Simulation summary

We ran r²SCAN on OsTcO4 (P21, monoclinic) and found that its density is 9.15 g/cm^3, its decomposition energy (negative if stable) is 8 meV per atom and its cohesive energy per atom is 5.64 eV/atom.